Compound & System & Method & Remark & Result \\
\hline
Ge-doped, O-deficient polar orthorhombic Pca2_1 Hf₀.₅Zr₀.₅O₂ with Ge on 6.25% of cation sites and uncompensated vacancies on 1.56% of O sites & zero stress, single Hf₁₅Zr₁₅Ge₂O₆₃ SQS, homogeneous polarization switching via Pbcm, O ions crossing the cation planes & DFT (LDA) & not checked against measurements & polarization switching barrier 141.2 meV per formula unit; total energy change on polarization reversal with the dopant configuration frozen 5.4 meV per formula unit; c-axis spontaneous polarization, half the polarization change on switching 71.5 μC cm⁻² \\
polar Pca2₁ phase of HfO₂ with 6.25 cat.% Ta and N on 3.12% of anion sites & zero stress, single Hf₃₀Ta₂O₆₂N₂ SQS, homogeneous polarization switching via Pbcm, O ions crossing the cation planes & DFT-r2SCAN & not checked against measurements & polarization switching barrier 176.9 meV per formula unit; total energy change on polarization reversal with the dopant configuration frozen 6.0 meV per formula unit; c-axis spontaneous polarization, half the polarization change on switching 69.2 μC cm⁻² \\
wurtzite Ga₀.₇₅Sc₀.₂₅N doped with 8.33% Y on the cation sites & zero external stress, single Ga₃₂Sc₁₂Y₄N₄₈ SQS cell, lowest-lying free (unconstrained) switching path found, 48-f.u. cell & DFT-PBEsol & not checked against measurements & polarization switching barrier 71.8 meV per formula unit \\
Pca2₁ ZrO₂ with 3.12% Ba on cation sites, compensated by vacancies on 1.56% of O sites & ε = -2% (biaxial), (111) film, Zr₃₁BaO₆₃ SQS supercell, uniform P reversal, oxygen moving across the cation planes via a Pbcm structure & DFT (LDA) & not checked against measurements & polarization switching barrier 109.8 meV per formula unit; total energy change on polarization reversal with the dopant configuration frozen -5.8 meV per formula unit; c-axis spontaneous polarization, half the polarization change on switching 60.7 μC cm⁻² \\
wurtzite GaN doped with 41.7% Sc on the cation sites & -2% biaxially strained (0001) film, disorder represented by a single Ga₂₈Sc₂₀N₄₈ SQS, concerted polarization flip through the flat-layered hexagonal structure & DFT (LDA) & not checked against measurements & polarization switching barrier 378.7 meV per formula unit; total energy change on polarization reversal with the dopant configuration frozen -1.5 meV per formula unit \\
wurtzite AlN co-doped with Ca (16.7% of cation sites) and Hf (16.7% of cation sites) & zero pressure, single Al₃₂Ca₈Hf₈N₄₈ SQS realization, uniform (no nucleation or domain walls) switching through the layered hexagonal structure & DFT (LDA) & not checked against measurements & polarization switching barrier 116.7 meV per formula unit; total energy change on polarization reversal with the dopant configuration frozen -16.2 meV per formula unit; c-axis spontaneous polarization, half the polarization change on switching 112.1 μC cm⁻² \\
polar orthorhombic (Pca21) HfO2 with Al on 6.25% of the cation sites and compensating vacancies on 1.56% of the O sites & (001) film at -2% biaxial strain, one quasi-random Hf30Al2O63 cell, lowest unconstrained path found for polarization reversal in 32 formula units & DFT (LDA) & not checked against measurements; the path passes a structure below both polar states & polarization switching barrier 36.0 meV per formula unit \\
O-deficient orthorhombic Pca2_1 HfO₂ with uncompensated vacancies on 3.12% of the O sites & polarization flipped uniformly in a stress-free Hf₃₂O₆₂ cell, polar layers and nonpolar spacers trading roles & DFT-r2SCAN & not checked against measurements; another path to the same state is lower & polarization switching barrier 86.2 meV per formula unit \\
polar Pca2₁ ZrO₂ with cation-site fractions of 12.5% Y and 12.5% Ta & zero stress, single Zr₂₄Y₄Ta₄O₆₄ SQS cell, homogeneous polarization switching with polar and spacer layers interchanged & HSE06 on r2SCAN+rVV10 geometries & not checked against measurements; may be too low, as this method's own top may lie elsewhere; another path to the same state is lower & polarization switching barrier 21.2 meV per formula unit \\
Ge-doped polar orthorhombic (Pca2_1) ZrO₂ with Ge on 6.25% of cation sites, the dopants filling adjacent cation planes normal to the polar phase's c axis in turn & stress-free Zr₃₀Ge₂O₆₄ supercell, uniform ferroelectric switching through the tetragonal phase & r2SCAN+rVV10 & not checked against measurements; the path passes a structure below both polar states & polarization switching barrier 4.5 meV per formula unit \\
w-Zn₀.₆₇Mg₀.₃₃O with 2.08% Sn and 2.08% compensating vacancies on the cation sublattice & zero external stress, single Zn₃₀Mg₁₆SnO₄₈ SQS cell, lowest-lying free (unconstrained) switching path found, 48-f.u. cell & DFT (LDA) & not checked against measurements & polarization switching barrier 24.5 meV per formula unit \\
wurtzite GaN with Zn on 4.17% of the cation sites and Hf on 4.17% of the cation sites & stress-free, one quasi-random Ga44Zn2Hf2N48 cell, uniform polarization reversal through the layered hexagonal structure & r2SCAN+rVV10 & not checked against measurements & polarization switching barrier 429.3 meV per formula unit; total energy change on polarization reversal with the dopant configuration frozen 1.2 meV per formula unit; c-axis spontaneous polarization, half the polarization change on switching 131.8 μC cm⁻² \\
polar Pca2₁ phase of ZrO₂ with 12.5 cat.% Sc and F on 6.25% of anion sites & zero external stress, single Zr₂₈Sc₄O₆₀F₄ SQS cell, lowest-lying free (unconstrained) switching path found, 32-f.u. cell & DFT (LDA) & not checked against measurements & polarization switching barrier 44.4 meV per formula unit \\
wurtzite AlN co-doped with Mg (16.7% of cation sites) and Ta (8.33% of cation sites) & zero pressure, single Al₃₆Mg₈Ta₄N₄₈ SQS realization, uniform (no nucleation or domain walls) switching through the layered hexagonal structure & r2SCAN+rVV10 & not checked against measurements & polarization switching barrier 134.2 meV per formula unit; total energy change on polarization reversal with the dopant configuration frozen 6.6 meV per formula unit; c-axis spontaneous polarization, half the polarization change on switching 127.2 μC cm⁻² \\
polar orthorhombic (Pca21) ZrO2 with Al on 6.25% of the cation sites and compensating vacancies on 1.56% of the O sites & (001) film at -2% biaxial strain, one quasi-random Zr30Al2O63 cell, lowest unconstrained path found for polarization reversal in 32 formula units & r2SCAN+rVV10 & not checked against measurements & polarization switching barrier 30.6 meV per formula unit \\
polar Pca2₁ HfO₂ with cation-site fractions of 12.5% Y and 12.5% Nb & zero external stress, single Hf₂₄Y₄Nb₄O₆₄ SQS cell, concerted ferroelectric switching via tetragonal geometry & DFT (LDA) & not checked against measurements & polarization switching barrier 49.5 meV per formula unit; total energy change on polarization reversal with the dopant configuration frozen -2.7 meV per formula unit; c-axis spontaneous polarization, half the polarization change on switching 56.5 μC cm⁻² \\